DFT results

Task: estimate the Meep, on r2SCAN with the gap of HSE06 result for Li3PS4 (space group I-42m, tetragonal) (gap: HSE06, wavelength: 193, period: 100, width: 30, height: 150).
Answer: wire grid polarizer contrast ratio at 193 nm 36.5 dB and optical transmission through the wire-grid polarizer (WGP) at 193 nm 24 %

Q: What does r²SCAN give for CsNaCaI3Br (space group Pmc21)?
A: The V/N is 40.1 Å^3/atom.